Computed values

a mean-field microkinetic model on RPBE//rev-vdW-DF2 (worse than guessing on published processes) run on Mo(C6H6)(CO)3/N2O thermal ALD process for Mo on Mo(110), doses: 10 Pa for 2 s then 100 Pa for 10 s, with 5 s purges (remark: this model missed its lab check; the model has no sink for the precursor's carbon, so any that stays limits growth; saturation is unsure, as dense layers rebuild the surface; no growth of Mo, with solid Mo4O11 favoured; that may be false, as this functional puts deposition too far uphill; the lack of growth may be false, as a ligand can't leave in the model) finished: net Mo loading per cycle at T = 100 °C = 0.00 atoms/nm²
DFT-PBEsol run on Sb-doped wurtzite AlN with Sb on 16.7% of cation sites, relaxed lattice parameters and positions (zero stress), one Al40Sb8N48 SQS, no configurational averaging (remark: the gap is narrow, which makes responses unsure) finished: longitudinal sound velocity v33^D = 8.61 km/s
PBEsol ΔSCF on r2SCAN+rVV10 geometries run on gaseous tris(dimethylamino)silane (SiH(NMe2)3), N atom (bonded to 2 C and Si; one of 3 alike), isolated molecule finished: N 1s binding energy (referenced to the vacuum level, calibrated to one measured line) = 403.91 eV, EB(N 1s) − EB(N 1s of N bonded to 3 H in gas-phase NH3) = -1.61 eV
r2SCAN ΔSCF on r2SCAN+rVV10 geometries run on Ru(0001) surface with a 1/4 ML p(2×2) oxygen adlayer in hcp hollow sites, Ta atom (bonded to 5 Cl, and to O of the surface) of intact adsorbed TaCl5, θ = 0.99 nm⁻² (remark: not checked against measurements; less sure for a transition metal in a compound) finished: XPS chemical shift of Ta 4f7/2 vs. Ta bonded to 5 Cl in TaCl5(g) (adsorbate-free surface work function added) = -3.85 eV, initial-state Ta 4f7/2 binding energy shift (vs. Ta bound to 5 Cl in gaseous TaCl5, work function of the adsorbate-free surface added) = -0.64 eV, screening contribution ΔE_scr to the Ta 4f7/2 XPS shift from Ta with 5 Cl nearest neighbours in TaCl5 vapour, after adding the surface's pre-adsorption work function = -3.21 eV
DFT-r2SCAN run on amorphous In-Ga-Zn oxide (In:Ga:Zn = 2:1:2), Zn atom (neighbours O at 1.98, 2.00 and 2.12 Å; H at 1.60 Å; nearest metal Ga at 2.85 Å; 1.6 Å from the defect) at an O vacancy holding one H (charge +1; as H on metal; the missing O was bonded to 2 In, 1 Ga and 1 Zn; nearest metals Zn at 1.9 Å, In at 2.2 Å, Ga at 2.4 Å, In at 2.6 Å and Zn at 3.1 Å) (remark: not checked against measurements; a learned potential made the glass; without the cell's charged background, about 0.2 eV higher per unit of positive charge; with the core hole its sign may differ) finished: ΔEB(Zn 1s, initial state) with respect to the pristine-film Zn average = 1.00 eV, Zn 1s BE shift (initial state only, same atom, defective minus pristine) = 0.59 eV
r2SCAN+rVV10 on r2SCAN geometries run on fluorinated monoclinic ZrO2(-111) with 18.0 × 10¹⁴ F atoms/cm², recoil ejection of O from the surface, outward normal impulse on the oxygen atom, bound to the surface via 3 zirconium neighbors and recessed 1.89 Å from the highest atom, 1.33 nm² simulation cell at 0 K (remark: not checked against measurements) finished: vertical dissociation energy for removing a neutral oxygen atom at fixed geometry = 9.62 eV
DFT-HSE06 run on Al0.75Sc0.25N (wurtzite), Mg content 4.17% and Hf content 4.17% of cation sites, zero stress, one Al32Sc12Hf2Mg2N48 special quasirandom structure (SQS), single-domain (remark: not checked against measurements) finished: stiffness matrix element C11 = 315 GPa, stiffness matrix element C12 = 146 GPa, stiffness matrix element C13 = 131 GPa, stiffness matrix element C33 = 223 GPa, stiffness matrix element C44 = 103 GPa
rev-vdW-DF2 run on Al/Sc-terminated Al3Sc(111) with adsorbed AlH(CH3)Cl (remark: this method missed its lab check; some starts fell apart, so it may be short-lived) finished: adsorption energy E_ads (negative = bound) = -1.71 eV, ΔE_form (ref. Al(s), CH4(g), HCl(g), H2(g)) = -1.73 eV
r2SCAN+rVV10 run on 180° DW on (10-10) in wurtzite-type Al0.833Sc0.083Ga0.083N, inversion boundary IDB* with zigzag structure, one sample of random alloy disorder on 216 sites finished: single-domain lattice constant a = 3.145 Å, single-domain lattice parameter c = 5.015 Å
optB88-vdW//rev-vdW-DF2 run on Al(Me-amd)(C2H5)2* → Al(Me-amd)(C2H5)* + C2H5* on the Al/Rh-terminated RhAl(110) surface, Me-amd: N,N'-dimethylacetamidinate (remark: the same calculation in rev-vdW-DF2 missed its lab check) finished: activation barrier relative to the adsorbed reactant = 0.16 eV, energy of the activated complex relative to the reactant in the gas phase = -1.67 eV
RPBE//rev-vdW-DF2 run on reaction RhCl3* → RhCl2* + Cl* on Si-terminated MnP-type RhSi(011) (axes b < a < c) precovered with 3.8 N(CH3)2 per nm², cell cross-section 1.58 nm^2 (remark: the layer rearranges into a higher form than its reference, and a lower one may exist; an adsorbed state may be short-lived; it may split as it lands) finished: activation barrier relative to the adsorbed reactant = 0.35 eV
LAK on r2SCAN geometries run on amorphous InGaZnO4, Ga atom (bonded to 5 O; 3.38 Å from the defect) at an O vacancy holding one H (charge +1; as H on metal; the missing O was bonded to 1 In, 1 Ga and 1 Zn; nearest metals Ga at 1.7 Å, Zn at 2.1 Å, In at 2.3 Å, Zn at 2.8 Å and Zn at 3.0 Å) (remark: such values missed their lab check; a learned potential made the glass) finished: ⁷¹Ga NMR quadrupolar coupling parameter C_Q = 19.2 MHz